Calculated properties

iron pyrite (FeS$_{2}$), Mn dopant on a Fe site (Mn$_\text{Fe}$), substituted fraction x = 1/8 by RPBE => net spin moment of the cell 1 μB, largest spin moment on one atom 1.239 μB
layered lithium cobalt oxide, neutral interstitial F (F$_\text{i}$), periodic cell with 28 atoms by GGA-PBEsol => net spin moment of the cell 1 μB, largest spin moment on one atom 0.267 μB
Ge$_{2}$Si (P3m1), neutral missing Ge atom (v$_\text{Ge}$) (next to 1 Ge and 3 Si), periodic cell with 24 atoms by GGA-PBEsol (remark: doubtful) => net spin moment of the cell 0.383 μB, largest spin moment on one atom 0.072 μB
wurtzite aluminum nitride, neutral missing N atom (v$_\text{N}$), periodic cell with 36 atoms by GGA-PBE => net spin moment of the cell 0.999 μB, largest spin moment on one atom 0.039 μB
In$_{2}$AlP$_{3}$ (P3m1), Hf dopant on an In site (Hf$_\text{In}$) (site 1 of 2), substituted fraction x = 1/8 by LAK (remark: doubtful: the moment doesn't fit the electron count, so bands are partly filled on this k-mesh) => net spin moment of the cell 0.899 μB, largest spin moment on one atom 0.383 μB
Ge$_{5}$Si (P$\bar{3}$m1), neutral missing Si atom (v$_\text{Si}$), periodic cell with 36 atoms by GGA-PBEsol (remark: doubtful) => net spin moment of the cell 0.399 μB, largest spin moment on one atom 0.029 μB
KLiHfN$_{2}$ (Pmm2), neutral missing Hf atom (v$_\text{Hf}$), periodic cell with 30 atoms by GGA-PBEsol => net spin moment of the cell 4 μB, largest spin moment on one atom 0.434 μB
HfSnO$_{4}$ (Cmmm), N dopant on an O site (N$_\text{O}$) (next to 2 Hf and 1 Sn), doped with 12.5% nitrogen and biaxially strained by -0.8% in the (010) plane (tetragonal {110}) by mBJ => net spin moment of the cell 1 μB, largest spin moment on one atom 0.593 μB
Cd$_{3}$ZnSSe$_{3}$ (R3m), neutral missing Cd atom (v$_\text{Cd}$), periodic cell with 32 atoms by GGA-PBE (remark: doubtful: the moment doesn't fit the electron count, so bands are partly filled on this k-mesh) => net spin moment of the cell 0.889 μB, largest spin moment on one atom 0.139 μB
Ge$_{3}$Si$_{3}$N$_{8}$ (P$\bar{6}$), neutral missing N atom (v$_\text{N}$) (next to 2 Ge and 1 Si), periodic cell with 28 atoms by vdW-DF-cx (remark: doubtful) => net spin moment of the cell 0.333 μB, largest spin moment on one atom 0.098 μB
Ti5SiN8 (I-4), Ga substituting for Ti (site 1 of 2), 1 in 10 by mBJ => net spin moment of the cell 1 μB, largest spin moment on one atom 0.100 μB
Mg$_{2}$GeSiN$_{4}$ (Pc), S dopant on a N site (S$_\text{N}$) (site 1 of 4), 12.5% S doping by rSCAN => net spin moment of the cell 0.980 μB, largest spin moment on one atom 0.131 μB
cesium perrhenate (Fddd), Mo dopant on a Re site (Mo$_\text{Re}$), substituted fraction x = 1/4 by GGA-PBEsol => net spin moment of the cell 1.001 μB, largest spin moment on one atom 0.202 μB
ScInGa$_{2}$O$_{6}$ (R3), neutral missing Ga atom (v$_\text{Ga}$) (site 2 of 2), periodic cell with 40 atoms by r²SCAN => net spin moment of the cell 3 μB, largest spin moment on one atom 0.527 μB
lithium hexafluorobismuthate (R$\bar{3}$), neutral Li self-interstitial (Li$_\text{i}$), periodic cell with 32 atoms by DFT-LDA => net spin moment of the cell 0.968 μB, largest spin moment on one atom 0.183 μB
ScCu$_{2}$InO$_{4}$ (C2/m), N dopant on an O site (N$_\text{O}$) (site 1 of 2), -0.75% biaxial strain in the (001) plane (indexed on the ordered cell), 1 in 16 by GGA-PBEsol => net spin moment of the cell 1 μB, largest spin moment on one atom 0.145 μB